formula & symmetry & case & functional & remark & total spin magnetic moment of the cell [Bohr magnetons] & largest on-site spin moment [Bohr magnetons] \\
\hline
Ga6Al2N5P3 & Pm & neutral Ga vacancy (site 2 of 6), 32-atom cell & MS1 & doubtful: the moment doesn't fit the electron count, so bands are partly filled on this k-mesh & 1.804 & 0.408 \\
SnO2 & Pnma & neutral Sn vacancy (site 2 of 2), 48-atom cell & DFT-r2SCAN & - & 4 & 0.738 \\
Al₇P₂As₅ & I4̄m2 & neutral antisite Al on the As sublattice (site 2 of 3), 70-atom supercell & r²SCAN+D4 & - & 2 & 0.365 \\
Zn₃HgSe₃Te & P3m1 & Bi at the Te position, 1/4 substitution & AM05 & doubtful: the moment doesn't fit the electron count, so bands are partly filled on this k-mesh & 0.664 & 0.127 \\
sodium silver bismuth bromide NaAg₂BiBr₆ & R3 & Pt at the Na position, 1/4 substitution & DFT-r2SCAN & doubtful & 0.250 & 0.192 \\
magnesium orthovanadate & Cmce & Sb at the Mg position (site 2 of 2), 1/6 substitution & r²SCAN+D3(BJ) & - & 1 & 0.420 \\
potassium phosphide K₂P₃ & Fddd & Sr at the K position (8-fold site), 1/16 substitution & DFT-HSE06 & doubtful & 0.000 & 0.000 \\
orthorhombic silicon diselenide & - & Ir at the Si position, 1/12 substitution & r²SCAN+D3(BJ) & - & 1 & 0.433 \\